Relaxed structures from a DFT study of the C vacancy at the Si core of the basal 90° Shockley partial in SiC (P63mc)

They can include metastable forms and reference structures, such as a clean host or a free molecule. Learned potentials proposed many of the starting structures, and made any amorphous part.

The defect in the dipole's cell (C447Si448), relaxed in r2SCAN:
895
Lattice="19.5304 -20.1947 -1.4829 17.7455 20.1947 1.5496 0 0 12.3107" pbc="T T T"
C 7.012 -2.98 -0.083
Si 5.333 -2.254 -0.1
Si 26.376 -2.078 -0.089
C 19.102 -17.969 -0.02
Si 20.9 -17.344 -0.026
C 15.691 -15.422 0.006
C 20.983 -15.45 -0.005
Si 17.464 -14.799 0.004
Si 22.776 -14.826 -0.003
C 17.5 -12.906 0.019
C 22.815 -12.92 0.019
Si 15.737 -12.274 0.022
Si 21.042 -12.284 0.02
Si 26.389 -12.314 0.039
C 10.429 -10.416 0.032
C 15.737 -10.395 0.036
C 21.054 -10.388 0.035
C 26.4 -10.397 0.041
Si 13.963 -9.779 0.038
Si 19.274 -9.757 0.038
Si 24.621 -9.746 0.038
C 8.648 -7.953 0.01
C 24.62 -7.829 0.045
C 29.976 -7.829 0.042
Si 10.421 -7.358 0.041
Si 26.404 -7.181 0.044
C 26.399 -5.262 0.04
C 31.815 -5.317 0.024
Si 6.936 -4.853 -0.03
Si 28.206 -4.605 0.029
C 33.734 -2.81 0.005
C 28.239 -2.665 0.009
Si 31.964 -2.151 -0.004
C 13.942 -7.901 0.052
C 19.254 -7.86 0.052
Si 15.698 -7.258 0.057
Si 21.026 -7.226 0.051
C 10.413 -5.509 0.062
C 15.647 -5.374 0.077
C 20.973 -5.334 0.064
Si 12.14 -4.819 0.082
Si 17.395 -4.725 0.076
Si 22.743 -4.685 0.061
C 12.085 -2.934 0.126
C 17.279 -2.833 0.094
C 22.626 -2.792 0.078
Si 15.483 -2.218 0.111
Si 20.797 -2.181 0.085
C 15.255 -0.333 0.139
C 20.572 -0.298 0.107
Si 18.767 0.326 0.108
Si 10.321 -2.408 0.154
Si 13.427 0.279 0.189
C 9.897 -0.575 0.449
C 8.309 -0.559 1.1
Si 7.891 -2.392 1.442
C 2.929 -0.317 1.42
Si 4.757 0.293 1.37
C 4.936 2.184 1.433
Si 6.777 2.768 1.438
Si 18.248 -17.33 1.525
C 23.656 -15.47 1.532
C 18.33 -15.438 1.539
Si 14.842 -14.766 1.549
Si 20.111 -14.81 1.538
Si 7.768 -7.351 1.542
C 7.781 -5.495 1.523
C 4.437 -2.875 1.451
C 25.422 -2.64 1.535
Si 2.713 -2.213 1.457
Si 34.671 -2.185 1.539
Si 29.241 -2.066 1.539
C 34.877 -0.291 1.512
C 29.693 -0.211 1.463
Si 36.681 0.334 1.516
Si 31.446 0.383 1.502
C 31.596 2.276 1.546
Si 33.366 2.885 1.542
C 6.819 4.676 1.492
C 8.636 7.219 1.549
C 12.208 9.777 1.545
Si 10.431 10.436 1.536
Si 15.777 10.408 1.548
C 15.801 12.311 1.529
C 21.101 12.285 1.536
Si 17.585 12.933 1.529
Si 22.872 12.887 1.538
Si 12.244 12.973 1.523
C 17.645 14.826 1.509
C 22.909 14.764 1.514
Si 14.1 15.486 1.507
Si 19.436 15.453 1.504
C 19.554 17.35 1.475
Si 17.81 17.996 1.479
C 14.862 -12.886 1.562
C 20.152 -12.91 1.556
C 25.488 -12.944 1.571
Si 13.094 -12.268 1.566
Si 18.384 -12.28 1.56
Si 23.713 -12.293 1.563
C 13.089 -10.403 1.576
C 18.39 -10.391 1.574
C 23.727 -10.386 1.574
Si 11.313 -9.807 1.574
Si 16.615 -9.763 1.578
Si 21.947 -9.747 1.575
Si 27.293 -9.747 1.583
C 11.303 -7.946 1.581
C 16.591 -7.873 1.593
C 21.938 -7.839 1.587
C 27.3 -7.818 1.583
Si 13.055 -7.298 1.594
Si 18.355 -7.239 1.594
Si 23.72 -7.193 1.584
Si 29.086 -7.178 1.583
C 13.02 -5.425 1.616
C 18.299 -5.352 1.61
C 23.689 -5.282 1.59
C 29.106 -5.25 1.575
Si 9.543 -4.918 1.602
Si 14.754 -4.752 1.621
Si 20.059 -4.708 1.607
Si 30.936 -4.668 1.566
Si 25.475 -4.601 1.563
C 14.652 -2.859 1.649
C 19.94 -2.816 1.622
C 31.02 -2.771 1.551
Si 18.129 -2.199 1.633
Si 23.533 -2.122 1.585
C 17.921 -0.314 1.648
C 23.302 -0.244 1.611
Si 21.451 0.354 1.624
C 10.509 2.085 1.644
C 15.937 2.203 1.639
C 21.248 2.24 1.625
Si 12.303 2.769 1.641
Si 17.699 2.84 1.626
Si 22.976 2.905 1.635
Si 28.177 3.056 1.591
C 12.236 4.672 1.598
C 17.614 4.728 1.603
C 22.917 4.78 1.614
C 28.182 4.891 1.579
Si 8.626 5.287 1.557
Si 14.02 5.332 1.596
Si 19.378 5.369 1.601
Si 24.665 5.431 1.607
Si 29.953 5.46 1.57
C 13.992 7.24 1.574
C 19.339 7.261 1.582
C 24.645 7.301 1.586
C 29.956 7.325 1.577
Si 12.204 7.864 1.564
Si 17.558 7.881 1.575
Si 22.869 7.896 1.583
Si 28.18 7.921 1.578
C 17.551 9.773 1.556
C 22.857 9.768 1.566
Si 21.089 10.398 1.557
Si 26.397 10.379 1.573
C 9.558 -3.088 1.664
Si 12.868 -2.261 1.674
Si 16.107 0.31 1.668
C 26.438 2.425 1.681
C 12.577 -0.378 1.756
Si 10.705 0.185 1.888
Si 26.858 0.645 1.931
Si 7.491 0.207 2.748
C 5.618 -0.359 2.88
Si 6.936 -4.853 3.047
C 7.011 -2.979 2.995
Si 5.333 -2.253 2.978
C 32.27 -0.266 3.041
Si 2.071 0.322 2.969
Si 28.933 0.586 2.961
C 7.684 2.105 2.967
C 2.239 2.214 2.991
Si 4.054 2.827 2.981
Si 5.929 5.333 3.032
C 14.978 14.841 3.048
C 20.29 14.809 3.048
Si 22.071 15.423 3.044
Si 16.78 15.466 3.045
C 16.896 17.364 3.023
C 19.104 -17.968 3.062
Si 20.901 -17.344 3.053
C 15.694 -15.42 3.084
C 20.984 -15.449 3.073
Si 17.466 -14.798 3.083
Si 22.776 -14.825 3.075
C 17.502 -12.905 3.097
C 22.815 -12.919 3.097
Si 15.739 -12.272 3.103
Si 21.043 -12.283 3.097
Si 26.389 -12.313 3.117
C 10.429 -10.414 3.112
C 15.738 -10.393 3.116
C 21.055 -10.386 3.111
C 26.4 -10.395 3.118
Si 13.964 -9.778 3.118
Si 19.275 -9.755 3.115
Si 24.622 -9.742 3.114
C 8.648 -7.953 3.088
C 13.943 -7.899 3.131
C 19.256 -7.858 3.129
C 24.621 -7.821 3.122
C 29.978 -7.83 3.122
Si 10.421 -7.358 3.119
Si 15.698 -7.258 3.135
Si 21.03 -7.222 3.128
Si 26.402 -7.164 3.116
C 10.413 -5.509 3.14
C 20.982 -5.328 3.139
C 31.82 -5.322 3.108
C 26.39 -5.229 3.114
Si 22.754 -4.673 3.131
Si 28.192 -4.572 3.105
C 22.655 -2.775 3.133
C 33.747 -2.816 3.086
C 28.192 -2.596 3.084
Si 31.985 -2.153 3.08
Si 26.259 -2.049 3.136
Si 34.053 0.349 3.06
C 34.212 2.241 3.077
C 29.049 2.44 3.105
Si 9.544 2.692 3.135
Si 30.796 2.968 3.092
C 9.527 4.626 3.114
C 14.935 4.711 3.141
C 20.275 4.742 3.143
C 30.827 4.835 3.102
Si 11.32 5.296 3.127
Si 16.708 5.355 3.137
Si 22.029 5.392 3.148
Si 27.298 5.479 3.122
C 11.311 7.22 3.105
C 16.671 7.253 3.116
C 21.995 7.275 3.127
C 27.294 7.335 3.119
Si 9.531 7.865 3.088
Si 14.885 7.873 3.11
Si 20.219 7.888 3.118
Si 25.519 7.914 3.125
C 9.538 9.788 3.075
C 14.883 9.773 3.09
C 20.207 9.771 3.099
C 25.51 9.774 3.113
Si 13.106 10.416 3.082
Si 18.438 10.406 3.092
Si 23.738 10.387 3.103
C 13.128 12.328 3.065
C 18.458 12.301 3.071
C 23.74 12.26 3.083
Si 14.921 12.944 3.065
Si 20.235 12.92 3.071
C 15.647 -5.374 3.155
Si 12.14 -4.82 3.159
Si 17.395 -4.726 3.152
C 12.084 -2.934 3.204
C 17.279 -2.834 3.17
Si 10.321 -2.408 3.231
Si 15.483 -2.219 3.188
Si 20.814 -2.18 3.151
C 15.254 -0.334 3.215
C 20.608 -0.296 3.165
Si 18.784 0.327 3.175
Si 24.088 0.389 3.195
C 13.244 2.171 3.191
C 18.607 2.218 3.166
C 23.869 2.275 3.17
Si 15.018 2.819 3.173
Si 20.357 2.855 3.163
Si 25.566 2.99 3.2
C 25.543 4.847 3.156
C 25.881 -0.206 3.29
Si 13.427 0.278 3.266
C 9.896 -0.575 3.527
C 8.309 -0.559 4.178
Si 4.757 0.293 4.448
C 4.437 -2.875 4.529
Si 7.891 -2.392 4.52
Si 2.712 -2.213 4.535
C 2.927 -0.317 4.5
C 29.674 -0.193 4.492
C 4.936 2.184 4.511
Si 6.776 2.768 4.516
C 18.004 19.893 4.538
Si 18.245 -17.331 4.605
C 23.656 -15.47 4.61
C 18.329 -15.44 4.619
Si 14.833 -14.776 4.625
Si 20.11 -14.81 4.616
C 14.857 -12.893 4.638
C 20.152 -12.91 4.633
C 25.488 -12.944 4.649
Si 13.091 -12.272 4.644
Si 18.384 -12.28 4.638
Si 23.713 -12.292 4.64
Si 7.768 -7.351 4.62
C 7.781 -5.495 4.601
C 29.099 -5.236 4.646
Si 30.931 -4.662 4.642
C 31.01 -2.762 4.623
Si 34.675 -2.186 4.621
Si 29.225 -2.049 4.601
C 34.887 -0.291 4.604
Si 36.686 0.334 4.601
Si 31.446 0.388 4.568
C 31.601 2.279 4.621
Si 33.37 2.886 4.621
Si 28.174 3.035 4.645
C 6.819 4.677 4.569
C 28.18 4.88 4.65
Si 8.626 5.287 4.634
Si 29.952 5.458 4.643
C 8.636 7.22 4.627
Si 12.204 7.864 4.642
C 12.208 9.777 4.623
C 17.551 9.772 4.633
C 22.856 9.769 4.645
Si 10.432 10.436 4.615
Si 15.777 10.408 4.626
Si 21.089 10.399 4.636
C 15.801 12.31 4.608
C 21.1 12.285 4.614
Si 17.585 12.933 4.607
Si 22.872 12.888 4.616
Si 12.246 12.971 4.604
C 17.646 14.825 4.588
C 22.909 14.764 4.592
Si 14.106 15.483 4.586
Si 19.436 15.453 4.583
C 19.555 17.35 4.553
Si 17.811 17.996 4.558
C 13.088 -10.406 4.655
C 18.39 -10.391 4.652
C 23.727 -10.385 4.65
Si 11.313 -9.809 4.654
Si 16.615 -9.763 4.657
Si 21.944 -9.75 4.653
Si 27.292 -9.744 4.658
C 11.303 -7.947 4.66
C 16.591 -7.873 4.671
C 21.932 -7.845 4.664
C 27.297 -7.812 4.655
Si 13.055 -7.299 4.672
Si 18.356 -7.239 4.671
Si 23.711 -7.201 4.663
Si 29.083 -7.171 4.656
C 13.02 -5.425 4.694
C 18.301 -5.351 4.686
C 23.673 -5.3 4.669
Si 9.543 -4.918 4.68
Si 14.754 -4.752 4.698
Si 20.061 -4.708 4.681
Si 25.454 -4.632 4.666
C 9.558 -3.088 4.742
C 14.652 -2.859 4.726
C 19.945 -2.815 4.69
C 25.369 -2.731 4.674
Si 18.132 -2.199 4.704
Si 23.505 -2.145 4.688
C 17.927 -0.314 4.715
C 23.248 -0.267 4.726
Si 16.109 0.31 4.74
Si 21.436 0.344 4.714
C 10.509 2.085 4.722
C 15.938 2.203 4.714
C 21.25 2.234 4.703
C 26.436 2.397 4.729
Si 12.303 2.769 4.718
Si 17.7 2.839 4.702
Si 22.987 2.88 4.709
C 12.236 4.672 4.675
C 17.614 4.728 4.679
C 22.92 4.765 4.688
Si 14.02 5.332 4.673
Si 19.378 5.368 4.678
Si 24.661 5.437 4.691
C 13.992 7.24 4.651
C 19.339 7.26 4.659
C 24.642 7.305 4.669
C 29.955 7.325 4.653
Si 17.558 7.881 4.653
Si 22.868 7.898 4.663
Si 28.18 7.924 4.659
Si 26.397 10.379 4.652
Si 12.868 -2.261 4.751
C 12.577 -0.378 4.832
Si 26.648 0.551 4.926
Si 10.705 0.185 4.965
Si 7.491 0.207 5.826
C 5.619 -0.36 5.958
Si 28.834 0.55 5.953
C 7.684 2.105 6.045
C 19.098 -17.969 6.141
Si 20.898 -17.345 6.132
Si 6.936 -4.853 6.125
C 7.011 -2.979 6.072
Si 5.333 -2.253 6.055
C 32.243 -0.263 6.122
Si 2.07 0.322 6.051
Si 34.037 0.35 6.141
C 2.238 2.214 6.071
Si 4.054 2.827 6.059
Si 5.929 5.333 6.11
C 13.13 12.327 6.145
C 18.458 12.301 6.149
Si 14.922 12.944 6.144
Si 20.235 12.919 6.149
C 14.98 14.84 6.129
C 20.29 14.808 6.127
Si 22.071 15.423 6.123
Si 16.781 15.465 6.124
C 16.899 17.363 6.104
C 20.982 -15.45 6.152
C 15.685 -15.426 6.161
Si 17.46 -14.802 6.16
Si 22.775 -14.826 6.153
C 17.498 -12.908 6.174
C 22.815 -12.92 6.174
Si 15.735 -12.277 6.18
Si 21.042 -12.285 6.175
Si 26.389 -12.314 6.194
C 10.428 -10.422 6.191
C 15.737 -10.397 6.193
C 21.053 -10.389 6.188
C 26.4 -10.395 6.194
Si 13.963 -9.781 6.196
Si 19.274 -9.758 6.193
Si 24.62 -9.745 6.192
C 8.649 -7.954 6.165
C 13.943 -7.902 6.209
C 19.253 -7.861 6.207
C 24.617 -7.828 6.199
C 29.975 -7.827 6.197
Si 10.421 -7.358 6.197
Si 15.698 -7.258 6.213
Si 21.025 -7.228 6.206
Si 26.401 -7.176 6.197
C 10.413 -5.509 6.218
C 15.647 -5.374 6.232
C 20.972 -5.336 6.217
C 26.387 -5.257 6.199
C 31.816 -5.319 6.184
Si 12.14 -4.819 6.237
Si 17.396 -4.726 6.229
Si 22.741 -4.689 6.213
Si 28.183 -4.577 6.18
C 17.281 -2.833 6.245
C 22.624 -2.796 6.221
C 33.738 -2.812 6.163
C 28.174 -2.603 6.157
Si 20.796 -2.183 6.232
Si 31.971 -2.151 6.156
Si 26.228 -2.076 6.237
C 20.572 -0.301 6.242
C 18.603 2.217 6.242
C 34.207 2.24 6.158
C 29.007 2.396 6.165
Si 9.544 2.692 6.213
Si 15.018 2.818 6.249
Si 20.354 2.854 6.238
Si 30.767 2.944 6.161
C 9.527 4.626 6.191
C 14.934 4.71 6.218
C 20.274 4.74 6.22
C 25.545 4.827 6.23
C 30.812 4.817 6.176
Si 11.319 5.296 6.205
Si 16.708 5.354 6.214
Si 22.03 5.383 6.222
Si 27.299 5.465 6.197
C 11.31 7.22 6.182
C 16.671 7.253 6.194
C 21.996 7.269 6.203
C 27.294 7.325 6.197
Si 9.53 7.865 6.166
Si 14.885 7.873 6.187
Si 20.22 7.885 6.196
Si 25.519 7.908 6.206
C 9.537 9.789 6.153
C 14.883 9.772 6.168
C 20.208 9.769 6.177
C 25.511 9.77 6.193
Si 13.106 10.415 6.161
Si 18.439 10.405 6.17
Si 23.739 10.386 6.181
C 23.74 12.259 6.161
C 12.085 -2.934 6.281
Si 10.321 -2.408 6.309
Si 15.484 -2.218 6.264
C 15.256 -0.333 6.289
Si 13.428 0.279 6.342
Si 18.768 0.325 6.252
Si 24.047 0.37 6.299
C 13.244 2.171 6.268
C 23.864 2.261 6.253
Si 25.569 2.964 6.267
C 25.843 -0.223 6.421
C 9.897 -0.575 6.605
C 8.309 -0.559 7.255
C 29.591 -0.195 7.547
Si 4.758 0.293 7.526
C 4.437 -2.875 7.607
Si 7.891 -2.392 7.597
Si 2.713 -2.213 7.613
C 2.93 -0.318 7.577
Si 31.384 0.386 7.637
C 4.937 2.184 7.589
Si 6.777 2.768 7.593
C 6.819 4.676 7.647
C 19.554 17.35 7.632
Si 17.81 17.997 7.638
C 18.002 19.893 7.623
Si 18.235 -17.334 7.682
C 23.656 -15.471 7.687
C 18.323 -15.442 7.696
Si 14.825 -14.782 7.704
Si 20.107 -14.812 7.694
C 14.854 -12.898 7.716
C 20.15 -12.913 7.711
C 25.488 -12.945 7.726
Si 13.087 -12.281 7.722
Si 18.382 -12.283 7.715
Si 23.712 -12.294 7.717
C 13.087 -10.412 7.732
C 18.389 -10.394 7.73
C 23.726 -10.389 7.728
Si 11.313 -9.811 7.73
Si 16.614 -9.765 7.734
Si 21.943 -9.754 7.73
Si 27.293 -9.749 7.736
C 11.303 -7.948 7.736
C 16.59 -7.875 7.749
C 21.928 -7.851 7.742
C 27.298 -7.823 7.734
Si 7.768 -7.352 7.697
Si 13.055 -7.299 7.749
Si 18.353 -7.241 7.749
Si 23.706 -7.211 7.741
Si 29.081 -7.174 7.733
C 7.781 -5.496 7.679
C 23.663 -5.314 7.749
C 29.094 -5.24 7.722
Si 25.444 -4.657 7.743
Si 30.924 -4.662 7.718
C 25.34 -2.765 7.75
C 30.994 -2.761 7.698
Si 34.665 -2.185 7.699
Si 29.198 -2.057 7.675
C 34.861 -0.29 7.689
Si 36.673 0.334 7.682
C 31.577 2.273 7.694
Si 33.352 2.881 7.696
Si 28.157 3.008 7.722
C 28.174 4.857 7.726
Si 8.626 5.287 7.712
Si 29.943 5.444 7.719
C 8.636 7.219 7.704
C 13.992 7.24 7.729
C 19.338 7.26 7.736
C 29.952 7.314 7.73
Si 12.204 7.864 7.719
Si 17.558 7.881 7.73
Si 22.871 7.891 7.74
Si 28.178 7.913 7.738
C 12.207 9.777 7.701
C 17.551 9.772 7.711
C 22.859 9.764 7.722
Si 10.431 10.437 7.691
Si 15.777 10.408 7.704
Si 21.091 10.396 7.713
Si 26.398 10.377 7.73
C 15.801 12.31 7.686
C 21.101 12.283 7.692
Si 17.586 12.933 7.685
Si 22.873 12.887 7.694
Si 12.244 12.973 7.68
C 17.646 14.825 7.667
C 22.909 14.763 7.67
Si 14.102 15.484 7.664
Si 19.436 15.453 7.661
C 13.021 -5.425 7.771
C 18.297 -5.353 7.764
Si 9.543 -4.918 7.758
Si 14.754 -4.752 7.776
Si 20.056 -4.711 7.76
C 9.558 -3.088 7.82
C 14.654 -2.859 7.803
C 19.936 -2.818 7.772
Si 12.869 -2.26 7.829
Si 18.127 -2.199 7.784
Si 23.478 -2.159 7.767
C 17.915 -0.314 7.794
C 23.179 -0.284 7.798
Si 16.104 0.31 7.818
Si 21.395 0.339 7.788
C 10.509 2.085 7.799
C 15.935 2.203 7.792
C 21.241 2.232 7.78
C 26.42 2.371 7.811
Si 12.303 2.769 7.795
Si 17.697 2.839 7.778
Si 22.981 2.876 7.787
C 12.236 4.672 7.753
C 17.612 4.728 7.756
C 22.918 4.759 7.766
Si 14.02 5.332 7.751
Si 19.376 5.368 7.754
Si 24.668 5.409 7.774
C 24.646 7.286 7.75
C 12.579 -0.378 7.91
Si 10.706 0.185 8.043
Si 26.582 0.525 8.062
Si 7.492 0.207 8.903
C 5.62 -0.36 9.035
Si 28.754 0.537 9.045
C 7.012 -2.98 9.15
Si 5.334 -2.254 9.133
Si 2.071 0.321 9.126
C 7.684 2.105 9.122
C 2.239 2.213 9.147
Si 4.054 2.827 9.136
C 19.098 -17.97 9.214
Si 20.898 -17.345 9.207
C 20.982 -15.451 9.228
C 15.68 -15.429 9.24
Si 17.457 -14.804 9.238
Si 22.775 -14.826 9.23
C 8.649 -7.955 9.242
Si 6.936 -4.853 9.203
C 33.726 -2.806 9.239
C 28.154 -2.612 9.236
Si 31.952 -2.151 9.233
C 32.166 -0.258 9.212
Si 33.998 0.351 9.224
C 34.189 2.238 9.236
C 28.992 2.375 9.243
Si 30.748 2.934 9.238
Si 5.93 5.333 9.187
Si 9.531 7.864 9.243
C 9.538 9.786 9.23
C 14.883 9.773 9.246
Si 13.106 10.416 9.238
Si 18.439 10.405 9.247
C 13.128 12.328 9.222
C 18.459 12.301 9.227
C 23.741 12.257 9.238
Si 14.921 12.945 9.222
Si 20.236 12.919 9.226
C 14.977 14.842 9.206
C 20.29 14.808 9.204
Si 22.071 15.422 9.2
Si 16.779 15.467 9.202
C 16.893 17.365 9.181
C 17.497 -12.909 9.252
C 22.814 -12.921 9.252
Si 15.734 -12.279 9.257
Si 21.041 -12.286 9.252
Si 26.389 -12.315 9.272
C 10.429 -10.422 9.265
C 15.736 -10.398 9.27
C 21.052 -10.391 9.266
C 26.4 -10.398 9.273
Si 13.963 -9.781 9.272
Si 19.273 -9.759 9.271
Si 24.62 -9.749 9.27
C 13.943 -7.902 9.286
C 19.251 -7.862 9.285
C 24.616 -7.834 9.278
C 29.976 -7.83 9.273
Si 10.421 -7.359 9.274
Si 15.698 -7.258 9.29
Si 21.023 -7.23 9.284
Si 26.401 -7.187 9.275
C 10.414 -5.509 9.295
C 15.647 -5.374 9.31
C 20.968 -5.338 9.296
C 26.384 -5.272 9.275
C 31.813 -5.316 9.26
Si 12.14 -4.819 9.314
Si 17.395 -4.726 9.308
Si 22.738 -4.695 9.294
Si 28.176 -4.584 9.257
C 17.28 -2.833 9.326
C 22.617 -2.799 9.308
Si 15.483 -2.218 9.343
Si 20.788 -2.183 9.314
Si 26.183 -2.1 9.294
C 20.552 -0.301 9.325
Si 18.757 0.325 9.332
C 13.244 2.171 9.346
C 18.597 2.217 9.32
C 23.846 2.249 9.333
Si 9.544 2.692 9.291
Si 15.018 2.818 9.328
Si 20.347 2.855 9.314
C 9.527 4.626 9.269
C 14.934 4.71 9.296
C 20.271 4.741 9.297
C 25.549 4.784 9.325
C 30.803 4.807 9.254
Si 11.32 5.296 9.282
Si 16.708 5.354 9.292
Si 22.025 5.389 9.295
Si 27.299 5.436 9.281
C 11.311 7.219 9.26
C 16.671 7.253 9.271
C 21.993 7.272 9.278
C 27.294 7.305 9.276
Si 14.884 7.873 9.265
Si 20.218 7.886 9.272
Si 25.522 7.903 9.282
C 20.208 9.769 9.254
C 25.513 9.766 9.269
Si 23.74 10.383 9.258
C 12.085 -2.934 9.359
Si 10.321 -2.408 9.387
C 15.256 -0.333 9.37
Si 13.428 0.279 9.421
Si 23.974 0.352 9.352
Si 25.572 2.9 9.371
C 25.715 -0.274 9.489
C 9.898 -0.575 9.682
C 8.309 -0.559 10.333
Si 4.758 0.293 10.603
C 4.437 -2.875 10.684
Si 7.891 -2.392 10.675
Si 2.713 -2.213 10.69
C 2.93 -0.318 10.654
C 34.868 -0.291 10.749
C 29.411 -0.173 10.712
Si 31.317 0.397 10.749
C 4.937 2.184 10.666
Si 6.777 2.768 10.671
C 6.819 4.676 10.724
C 17.645 14.826 10.743
C 22.91 14.763 10.747
Si 14.097 15.488 10.74
Si 19.436 15.453 10.738
C 19.554 17.35 10.709
Si 17.81 17.996 10.714
C 18.004 19.892 10.695
Si 18.241 -17.333 10.756
C 23.656 -15.471 10.765
C 18.326 -15.441 10.772
Si 14.826 -14.783 10.783
Si 20.109 -14.811 10.771
C 14.853 -12.898 10.794
C 20.151 -12.912 10.789
C 25.488 -12.945 10.804
Si 13.089 -12.276 10.796
Si 18.383 -12.282 10.792
Si 23.713 -12.294 10.795
C 13.088 -10.409 10.807
C 18.389 -10.393 10.807
C 23.726 -10.389 10.807
Si 11.313 -9.809 10.806
Si 16.614 -9.764 10.811
Si 21.942 -9.755 10.808
Si 27.293 -9.75 10.815
C 11.303 -7.947 10.813
C 16.59 -7.874 10.826
C 21.927 -7.853 10.82
C 27.299 -7.824 10.814
Si 7.768 -7.352 10.775
Si 13.055 -7.299 10.826
Si 18.354 -7.241 10.827
Si 23.705 -7.215 10.819
Si 29.083 -7.179 10.808
C 7.781 -5.496 10.756
C 13.021 -5.425 10.849
C 18.298 -5.353 10.843
C 23.661 -5.321 10.829
C 29.098 -5.25 10.794
Si 9.543 -4.918 10.835
Si 20.057 -4.71 10.841
Si 25.443 -4.674 10.818
Si 30.922 -4.658 10.794
C 25.336 -2.798 10.817
C 30.988 -2.748 10.772
Si 34.665 -2.185 10.772
Si 29.183 -2.065 10.759
Si 36.676 0.333 10.75
C 31.556 2.274 10.78
Si 28.145 2.938 10.819
Si 33.342 2.877 10.777
C 12.236 4.672 10.831
C 17.613 4.728 10.835
C 22.911 4.776 10.835
C 28.165 4.813 10.813
Si 8.626 5.287 10.789
Si 14.02 5.331 10.829
Si 19.377 5.368 10.832
Si 24.664 5.419 10.843
Si 29.934 5.426 10.8
C 8.636 7.218 10.782
C 13.992 7.239 10.807
C 19.338 7.261 10.814
C 24.643 7.292 10.822
C 29.947 7.302 10.809
Si 12.204 7.863 10.797
Si 17.558 7.881 10.808
Si 22.87 7.893 10.815
Si 28.178 7.913 10.811
C 12.208 9.776 10.778
C 17.551 9.772 10.789
C 22.858 9.765 10.799
Si 10.431 10.435 10.768
Si 15.777 10.408 10.782
Si 21.09 10.397 10.79
Si 26.398 10.376 10.805
C 15.801 12.311 10.763
C 21.101 12.284 10.769
Si 17.585 12.933 10.762
Si 22.873 12.886 10.771
Si 12.243 12.974 10.757
Si 14.754 -4.752 10.854
C 9.559 -3.088 10.897
C 14.653 -2.859 10.882
C 19.936 -2.817 10.856
Si 12.869 -2.26 10.907
Si 18.127 -2.199 10.866
Si 23.479 -2.157 10.85
C 17.918 -0.313 10.881
C 23.15 -0.28 10.879
Si 16.105 0.31 10.9
Si 21.382 0.341 10.869
C 10.509 2.085 10.877
C 15.935 2.203 10.871
C 21.234 2.235 10.856
C 26.436 2.223 10.936
Si 12.303 2.769 10.873
Si 17.697 2.839 10.858
Si 22.964 2.902 10.853
C 12.578 -0.378 10.988
Si 10.705 0.185 11.121
Si 26.214 0.216 11.304
Si 7.492 0.207 11.981
C 5.619 -0.36 12.113
Si 2.071 0.322 12.201
C 7.684 2.105 12.2
C 2.239 2.213 12.223
Si 4.054 2.827 12.213
C 32.218 -0.262 12.257
Si 34.024 0.349 12.281
Si 24.032 0.483 12.347
C 34.199 2.239 12.307
Si 30.75 2.928 12.333
C 9.527 4.626 12.347
C 30.801 4.804 12.339
Si 5.929 5.333 12.265
Si 27.301 5.457 12.348
C 11.311 7.219 12.338
C 16.671 7.253 12.349
C 27.296 7.32 12.349
Si 9.531 7.864 12.321
Si 14.885 7.873 12.343
C 9.538 9.786 12.308
C 14.883 9.773 12.323
C 20.207 9.77 12.332
C 25.512 9.77 12.345
Si 13.106 10.416 12.315
Si 18.438 10.405 12.325
Si 23.739 10.385 12.336
C 13.128 12.328 12.298
C 18.458 12.301 12.304
C 23.741 12.258 12.316
Si 14.921 12.946 12.298
Si 20.235 12.919 12.304
C 14.976 14.843 12.281
C 20.29 14.808 12.281
Si 22.071 15.422 12.277
Si 16.778 15.467 12.278
C 16.892 17.365 12.257
Si 28.725 0.518 12.364
C 13.244 2.171 12.425
C 18.602 2.218 12.401
C 23.832 2.336 12.402
C 28.985 2.365 12.364
Si 9.544 2.692 12.368
Si 15.018 2.819 12.406
Si 20.351 2.858 12.394
Si 25.579 2.948 12.421
C 14.935 4.71 12.374
C 20.273 4.743 12.376
C 25.551 4.817 12.381
Si 11.32 5.296 12.36
Si 16.708 5.355 12.37
Si 22.027 5.39 12.376
C 21.994 7.273 12.358
Si 20.219 7.887 12.351
Si 25.521 7.909 12.355
C 18.003 19.892 13.768
